formula & system & functional & remark & activation barrier (from the adsorbed state) [eV] & transition-state energy (relative to the separated reactants) [eV] & reverse barrier (from the adsorbed products) [eV] & overall barrier (largest rise from any state to a later one, desorption included) [eV] \\
\hline
α-cristobalite SiO₂(101) with single silanols (one OH per surface Si) at 4.9 per nm² & reaction O-Ni(C5H5)* + NH3 → O-Ni(NH2)* + CpH (co-reactant's ligand exchange; following O-H* + NiCp2 → O-Ni(C5H5)* + CpH; the grafted Ni is bonded to one O of the surface), periodic surface cell, 1.63 nm² & ωB97M-V//r²SCAN+rVV10 & r2SCAN+rVV10 missed its lab check on barriers & 2.27 & 1.22 & 0.58 & 2.37 \\